## Hg5Se4Te [R3m, rhombohedral]
PET-OMAD-S (machine-learned potential) results
compression modulus: 47 GPa

## MgIn2GeN4 [I-42m, tetragonal]
PET-MAD-S 1.6 (machine-learned potential) results
compression modulus: 145 GPa

## CrAl5 [P6322, hexagonal]
r2SCAN meta-GGA results
compression modulus: 126 GPa

## NbV2C2 [R-3m, rhombohedral]
PET-OMAD-S (machine-learned potential) results
compression modulus: 231 GPa

## Au2GaSb [R3m, rhombohedral]
DFT (PBEsol) results
compression modulus: 93 GPa

## NaAgTe [Cmme, orthorhombic]
DFT (PBEsol) results
compression modulus: 18 GPa

## ZrIr2Li [P4/mmm]
DFT (PBEsol) results
compression modulus: 188 GPa

## KGa2F7 [Cmmm, orthorhombic]
PET-MAD-S 1.6 (machine-learned potential) results
remark: doubtful: the cell is unstable against strain in DFT
compression modulus: 99 GPa